First-principles data

With r²SCAN on r²SCAN+rVV10 geometries, we obtain for one HF molecule in SiO2 with an amorphous structure (diffusion bottleneck of a single cell, in an Si7O7 ring, centered 2.22 Å from the closest atom of the guest-free glass, closest contact d(H–O) = 1.51 Å) (remark: not checked against measurements; a learned potential made the glass; one of the path's saddles is unconfirmed, so the barrier may be too low) an activation energy of permeability (peak of the lowest-barrier path across the glass, gas-phase reference) of 0.19 eV and a diffusion activation energy E_D (maximum along the most favourable pathway through the glass, measured from the most stable site) of 0.58 eV.

With r²SCAN+rVV10, we obtain for one NO molecule in bridged organosilica glass (SiCOH) with 25% CH2 and 75% O bridges (simulated as Si32C16O48H32) (at the limiting aperture of a single model cell, centered 1.82 Å from the closest atom of the undeformed glass, with a nearest contact of 2.21 Å from diffusant O to network H) (remark: not checked against measurements; the glass is a bond-switching model; the search can miss sites where the gas takes an electron or reacts) an activation energy of permeability (peak of the lowest-barrier path across the glass, gas-phase reference) of 0.04 eV, a diffusion activation energy E_D (maximum along the most favourable pathway through the glass, measured from the most stable site) of 0.32 eV and a permeation-barrier zero-point correction ΔE_ZPE of 0.03 eV.